Calculated properties

- Cu2WS4 (copper tungsten sulfide), two-dimensional structure, +1% biaxial strain in its plane: WC calculated minimum direct band gap 1.984 eV
- Ba3SrNb2O9 (P63/mmc), at 6 GPa: HSE06@PBE calculated minimum direct band gap 5.224 eV